Simulation summary

Calculations on a (10-10)-oriented trigonal In2PSb surface (P-3m1) (6.9 Å film) with TM (remark: doubtful: it includes the strain energy of another functional's geometry) yield an E_surf of 0.61 J/m2.
Calculations on neutral V(P) (site 1 of 2) in rhombohedral In3N2P (R3) (24-atom cell) with HSE06 yield a calculated largest spacing between adjacent energy levels near the Fermi level of 0.322 eV and a calculated HOMO-LUMO energy gap ΔEHL of 0.000 eV.